r²SCAN gives an O vacancy defect near the polar-face SiO2/4H-SiC interface, model no. 3 (depth 3.8 Å in a-SiO2 from interface 1, on Si-face 4H-SiC (0001), site with 2 Si bonds) (remark: one site in one model; a metastable level in HSE06; includes a wider rearrangement of the stack; the carrier is trapped on other atoms nearby; its rebonding leaves an atom further out short of a bond; not converged with the cell's size; the same calculation in HSE06 missed its lab check) an E(+2/+1) − EV in terms of the 4H-SiC valence band edge of 1.21 eV.